At the r2SCAN+D4 level, CNCl in Pmmn, No. 59 (element: Cl) shows a field gradient Vzz at Cl of 40.79 10²¹ V/m², an asymmetry η of the gradient at Cl of 0.01, a quadrupole coupling of ³⁵Cl of 80.58 MHz and a quadrupole resonance frequency of ³⁵Cl of 40.29 MHz.